HSE06@PBE predicts that the orthorhombic ordered InSe0.5S0.5(100) surface [Pmn2_1] (8.1 Å slab) has an ionization potential of 5.79 eV.
GGA-PBEsol predicts that the (001) surface plane of tetragonal dibarium stannate (Ba2SnO4) [I4/mmm] (6.7 Å slab) has an ionization potential of 3.64 eV.
GGA-PBE predicts that the (100) surface of perovskite YTiO3 [Pnma] (5.7 Å film) has an ionization potential of 3.32 eV.
PBEsol+D3(BJ) gives the (110) surface of MgO [Fm-3m] (7.5 Å film) an ionization potential of 4.33 eV. When MgO (Fm-3m) is measured, the ionisation energy is 9.1 eV (UPS).
HSE06@PBE predicts that an ultrathin sheet of hexagonal boron nitride (BN) [P-6m2] (3 layers thick) has an ionization potential of 6.59 eV.
r2SCAN+rVV10 gives the marcasite-type iron diphosphide(010) surface (11.3 Å slab) (remark: doubtful) an ionization potential of 5.50 eV.
GGA-PBEsol predicts that the chromium(III) vanadate-III(110) surface (4.6 Å slab) has an ionization potential of 6.55 eV.
WC predicts that the (001) surface of Hg [Im-3m] (3.8 Å film) has an ionization potential of 5.10 eV.
GGA-PBE predicts that the trigonal PdTeSe(11-20) surface [P3m1] (3.9 Å slab) has an ionization potential of 4.47 eV.
HSE06@PBE gives a sheet of Sn5ZnO6 [Pm] (1 layer) (remark: doubtful) an ionization potential of 5.80 eV.
DFT-LDA predicts that the orthorhombic HfWO4(100) surface [Pmn2_1] (6.1 Å slab) has an ionization potential of 3.88 eV.
r²SCAN gives the orthorhombic ordered Ga0.5Al0.5Sb(010) surface [Pmc2_1] (15.0 Å slab) an ionization potential of 4.82 eV.
GGA-PBEsol gives the (110) surface plane of roquesite (copper indium disulfide) (5.9 Å slab) an ionization potential of 5.27 eV. In the lab, CuInS2 (I-42d) shows an ionisation energy of 5.05 eV.
DFT-LDA predicts that the (11-20) surface of CuPt-ordered In2PAs [R3m] (6.3 Å film) has an ionization potential of 5.22 eV.
GGA-PBEsol predicts that the (0001) surface plane of lonsdaleite (carbon) [P6_3/mmc] (d_slab = 12.5 Å, hydrogen termination) has an ionization potential of 3.17 eV.
r²SCAN predicts that the cubic rubidium tetrahydridoborate(001) surface [F-43m] (13.9 Å slab) has an ionization potential of 6.86 eV.
GGA-PBEsol gives the (001) surface of ZrTiO4 [P2/c] (7.6 Å film) an ionization potential of 6.18 eV.
PBEsol+D3(BJ) gives a sheet of BiSb3Te4Se2 an ionization potential of 4.82 eV.
GGA-PBEsol gives the trigonal ordered Ga0.5Al0.5As(11-20) surface [P3m1] (10.1 Å slab) an ionization potential of 5.24 eV.
rSCAN predicts that the trigonal SrGaSiH(11-20) surface [P3m1] (4.2 Å slab) has an ionization potential of 3.98 eV.
GGA-PBE gives the orthorhombic SnSi2Ge3(010) surface [Imm2] (d_slab = 12.1 Å, hydrogen termination) an ionization potential of 3.93 eV.
r²SCAN gives the chalcopyrite MgSnAs2(110) surface (10.8 Å slab) an ionization potential of 5.41 eV.
GGA-PBE gives the (110) surface of stishovite (SiO2) [P42/mnm] (5.9 Å film) an ionization potential of 8.11 eV. Experimentally, SiO2 (amorphous) has an ionisation energy of 9.4 eV.
HSE06@PBE predicts that the (110) surface of SiSn [F-43m] (10.6 Å film, hydrogen-capped) has an ionization potential of 4.80 eV.